crystal; case; method; remark; surface excess stress per side of the slab, parallel to the 5.04 Å cell axis (negative if compressive) [N/m]; surface excess stress per side of the slab, at right angles to the 5.04 Å cell axis (negative if compressive) [N/m]; magnitude of the shear component of the excess stress per face along the 5.04 Å axis [N/m]
polar o-phase (Pca21) Hf0.5Zr0.5O2 (001) film with 6 layers of metal ions and vacuum on both sides; polar axis c, Hf and Zr in alternate planes, bare, faces named by its polarization as cut; r²SCAN+rVV10; "not checked against measurements; the film left that phase as it relaxed, and what it became depends on the search"; 0.96; 4.57; 5.54